| compound | space group | case | functional | E_rel (reference: R3m ordering, 14% unlike pairs) [meV/atom] |
|---|---|---|---|---|
| AlGa2B2P5 | #160 | ordered R3m structure with 36% unlike-atom pairs | PET-OMAD-S (machine-learned potential) | 4.401 |